According to DD-RSH-CAM, a sulfur substitutional on tellurium (S_Te) in rhombohedral Bi3 Sb1 Te6 (R-3m, no. 166) (chemically ordered alloy, 6c position with a first shell of 3 Bi at a mean radius of 3.07 Å) has a nearest-neighbor S-Bi distance (charge state 0) of 2.74 angstrom and a displacement of S from the lattice site in charge state 0 of 0.51 angstrom.